Calculations on the (010) surface plane of Mn$_8$Ir$_9$Au$_5$Al$_4$ in Cmmm with r²SCAN (remark: on (010), next to Au, at a higher saddle than the lowest, with the bond at 2.11 Å) yield a transition-state energy for splitting H2O in r2SCAN of 1.75 eV.